compound; space group; case; method; remark; result
o-Hf₀.₅Zr₀.₅O₂(100) on a-SiO₂; -; "Hf atom (bonded to 5 O at 1.99 to 2.46 Å and 2 F at 2.16 to 2.26 Å; bonded to the added F; 0.7 Å into the orthorhombic Hf0.5Zr0.5O2 from the interface) at an O vacancy with added 2 F (charge 0; 0.7 Å into the orthorhombic Hf0.5Zr0.5O2 from the interface) in a stack"; HSE06 ΔSCF; "atoms' shifts narrowly missed their lab check; one small model of the interface; the alloy is an ordered stand-in; the frozen core made Hf's shifts 21% too large in test molecules"; Hf 4f BE shift vs. the same atom without the defect 0.73 eV
a-HfO₂-coated a-InGaZn₄O₇; -; "Hf atom (bonded to 6 O at 2.02 to 2.35 Å and 1 F at 2.17 Å; bonded to the added F; 2.9 Å into the amorphous HfO2 from the interface) at an O vacancy with added F (charge +1; 1.8 Å into the amorphous HfO2 from the interface) in a stack"; PBEsol ΔSCF on HSE06 geometries; "atoms' shifts narrowly missed their lab check; one small model of the interface; the frozen core made Hf's shifts 21% too large in test molecules"; "Hf 4f BE shift vs. the same atom without the defect 0.42 eV; initial-state contribution to the Hf 4f core-level shift relative to the same atom without the defect 0.43 eV; final-state term of ΔEB(Hf 4f) relative to the same atom in the defect-free model -0.01 eV"
1L WSe₂ covered by amorphous HfO₂; -; "Hf atom (bonded to 1 H at 1.89 Å and 5 O at 2.04 to 2.12 Å; bonded to the added H; 5.4 Å into the amorphous HfO2 from the interface) at interstitial H (charge -1; 6.6 Å into the amorphous HfO2 from the interface) in a stack"; PBEsol ΔSCF on HSE06+D3(BJ) geometries; "atoms' shifts narrowly missed their lab check; one small model of the interface; includes a wider rearrangement of the stack; the frozen core made Hf's shifts 21% too large in test molecules"; "Hf 4f binding energy shift relative to the average inside the defect-free amorphous HfO₂ -0.32 eV; initial-state contribution to the Hf 4f core-level shift relative to the mean line position inside defect-free amorphous HfO₂ -0.24 eV; core-hole relaxation contribution to the Hf 4f chemical shift vs. the defect-free a-HfO₂ interior average -0.08 eV"
monoclinic ZrO2; P21/c; Hf on Zr's site next to Si on Zr's site, charge 0, atom: Hf with 7 O at 2.04 to 2.27 Å, part of the defect; r2SCAN ΔSCF; "such values missed their lab check, which had only other elements; the frozen core may make Hf's shifts 10 to 20% too large"; "Hf 4f XPS chemical shift vs. Hf on the Zr site (q = 0) -0.07 eV; initial-state contribution to the Hf 4f core-level shift relative to substitutional Hf on the Zr site in charge state 0 -0.08 eV; Hf 4f XPS shift due to final-state effects (referenced to hafnium substituting for zirconium in the 0 charge state) 0.01 eV"
La-doped HfO₂/SiO₂/Si(001); -; "Hf atom (bonded to 5 O at 1.93 to 2.18 Å; 0.7 Å into the amorphous HfO2 from the SiO2/HfO2 interface nearest the channel's upper face) in a stack"; PBEsol ΔSCF on HSE06 geometries; "atoms' shifts narrowly missed their lab check; one small model of the interface; a final state kept from drawing electrons into an empty level; the frozen core made Hf's shifts 21% too large in test molecules"; "hafnium 4f binding energy minus its average over the interior of the amorphous HfO₂ layer 0.23 eV; Hf 4f XPS shift (initial-state part, referenced to the average peak position inside the amorphous HfO₂ film) 0.01 eV; total minus initial-state Hf 4f core-level shift (both relative to the mean line inside the amorphous HfO₂) 0.22 eV"
monoclinic HfO2; P21/c; Ba on Hf's site next to Ba on Hf's site, charge 0, on the O site with 3 Hf at 2.04 to 2.14 Å, atom: Hf with 8 O at 2.03 to 2.64 Å, 2.6 Å from the defect; HSE06 ΔSCF on r2SCAN geometries; "such values missed their lab check, which had only other elements; the frozen core may make Hf's shifts 10 to 20% too large"; Hf 4f core-level shift (CLS) referenced to the ideal bulk crystal -0.07 eV
layer of (001)-oriented m-HfO₂ with an amorphous SiO₂ underlayer; -; "Hf atom (bonded to 6 O at 2.04 to 2.17 Å; 2.1 Å from the defect's centre; 1.6 Å into the monoclinic HfO2 from the interface) at an O vacancy (charge +2; 0.7 Å into the monoclinic HfO2 from the interface) in a stack"; PBEsol ΔSCF on HSE06 geometries; "atoms' shifts narrowly missed their lab check; one small model of the interface; the frozen core made Hf's shifts 21% too large in test molecules"; "Hf 4f binding energy shift with respect to the average peak position within the monoclinic HfO₂ without the defect 0.99 eV; initial-state Hf 4f binding-energy shift with respect to the mean peak position inside the monoclinic HfO₂ without the defect 0.90 eV; final-state term of ΔEB(Hf 4f) relative to the mean EB inside defect-free monoclinic HfO₂ 0.09 eV"